DFT results

We ran r2SCAN+rVV10 on the reaction O-H* + InMe3 → O-InMe2* + CH4 (first ligand exchange) on α-cristobalite SiO2(101) with 2.4 –OSiMe3 and 2.4 OH per square nanometre (in-plane supercell area of 1.63 nm²) (remark: this method missed its lab check on barriers) and found that its activation barrier (from the adsorbed state) is 0.71 eV, its transition-state energy (relative to the separated reactants) is -0.01 eV, its reverse barrier (from the adsorbed products) is 1.43 eV and its overall barrier (largest rise from any state to a later one, desorption included) is 0.71 eV.